Simulation summary

Compound & Case & Functional & Remark & Zn 2p chemical shift in binding energy, referenced to the average of all Zn sites in the defect-free film [eV] \\
\hline
amorphous mixed oxide of indium, gallium and zinc in the atomic proportions 3:1:2 & Zn atom (neighbours O at 1.95, 1.95 and 2.03 Å; H at 1.66 Å; nearest metal Ga at 2.90 Å; 1.66 Å from the defect) at an O vacancy holding two H (charge 0; as two H on metals; the missing O was bonded to 1 In and 2 Zn; nearest metals Zn at 2.0 Å, In at 2.0 Å, Zn at 2.3 Å, In at 3.2 Å and Ga at 3.5 Å) & LAK ΔSCF on r2SCAN geometries & not checked against measurements; a learned potential made the glass & 0.52 \\
amorphous form of InGaZnO$_4$ & Zn atom (neighbours O at 1.96, 2.08 and 2.12 Å; H at 1.62 Å; nearest metal Zn at 2.88 Å; 1.62 Å from the defect) at an O vacancy with one H 4.0 Å away (charge -1; as H on metal; the missing O was bonded to 1 In, 1 Ga and 1 Zn; the metals nearest to the vacant site are Ga at 1.4 Å, In at 1.7 Å, Zn at 2.2 Å, Zn at 3.3 Å and In at 3.5 Å) & LAK ΔSCF on r2SCAN geometries & not checked against measurements; a learned potential made the glass; metals trap two of the electrons, and in HSE06 such forms are almost never as stable as charge +1; without the cell's charged background, about 0.2 eV higher per unit of positive charge & 0.03 \\
amorphous GaZnO_x (Ga/Zn = 1/5) & Zn atom (with a share of the trapped electrons; neighbours O at 1.96, 2.06 and 2.20 Å; nearest metal Zn at 2.42 Å; 2.44 Å from the defect) at interstitial H (charge -1; as a hydroxyl; nearest metals Zn at 2.3 Å, Zn at 2.3 Å, Zn at 2.4 Å, Zn at 2.6 Å and Zn at 2.9 Å) & r2SCAN ΔSCF & not checked against measurements; a learned potential made the glass; it may ionize in a larger cell; metals trap two of the electrons, and in HSE06 such forms are almost never as stable as charge +1; includes a lasting rearrangement of the glass; without the cell's charged background, about 0.2 eV higher per unit of positive charge & -0.59 \\
amorphous In-Ga-Zn oxide (In:Ga:Zn = 10:1:1) & Zn atom (neighbours O at 1.89, 1.98, 1.99 and 1.99 Å; nearest metal In at 3.03 Å), defect-free, quenched sample 7 & HSE06 ΔSCF on r2SCAN geometries & not checked against measurements; a learned potential made the glass & 0.34 \\